{"formula": "amorphous In-Zn oxide (In:Zn = 2:1)", "case": "In atom (bonded to 5 O at 2.01 to 2.30 Å), defect-free, quenched sample 4", "xc": "r2SCAN", "remark": "such values missed their lab check, which had only other elements; a learned potential made the glass", "quadrupole coupling C_Q of ¹¹⁵In [MHz]": -306, "field-gradient asymmetry η": 0.62}